Sc(cyclo[CCHCHCHCH])(Me-amd)Cp adsorbed on Al/Sc-terminated Al3Sc(111), Me-amd: N,N'-dimethylacetamidinate
functional: rev-vdW-DF2
d_min(Sc–Al), adsorbate Sc to surface Al: 2.97 Å
shortest bond from adsorbate Sc to surface Sc: 3.36 Å
d_min(N–Sc), adsorbate N to surface Sc: 2.38 Å
d_min(C–Al), adsorbate C to surface Al: 2.12 Å
d_min(C–Sc), adsorbate C to surface Sc: 2.45 Å
d_max(Sc-N) within the adsorbate: 2.27 Å